DFT results

## orthorhombic Sn9Si7 (Cmm2)
DFT (LDA) results
N(E) within ~0.4 eV of EF: 0.088 states/eV per atom

## rhombohedral Si2GeSn (R3m), -1.5% biaxial strain in the (10-10) plane
DFT-PBE results
N(E) within ~0.2 eV of EF: 0.061 states/eV per atom
E_strain: 5.074 meV atom⁻¹
average in-plane stress (tensile positive): -2.140 GPa

## matlockite-type LaOCl, +4.5% biaxial strain in the (100) plane
PBEsol+D3(BJ) results
electron effective mass: 1.10 m_e

## rhombohedral ScInAl2O6 (R3)
DFT-PBE results
hole effective mass mh* harmonically averaged over directions: 2.086 m_e

## B6N5P (Cm), +0.8% biaxial strain in the (001) plane
rev-vdW-DF2 results
lattice parameter a: 13.24 Å
lattice parameter b: 2.596 Å
unit-cell parameter c: 8.288 Å
D_calc: 2.115 g/cm³
average nearest-neighbor distance ⟨dNN⟩: 1.489 Å
minimum first-shell coordination distance d_min of B: 1.418 Å

## hexagonal LiRu3Si2 (P6/mmm)
SCAN results
net magnetic moment μ: 0.38 Bohr magnetons per atom

## tetragonal Co2HfSi2 (I4/mmm)
PET-OMAD-S (machine-learned potential) results
lowest q = 0 optical phonon frequency ν_opt (minus sign if imaginary): 138.9 1/cm

## monoclinic AlB3N4 (C2/m)
r2SCAN+rVV10 results
electron effective mass: 0.90 m_e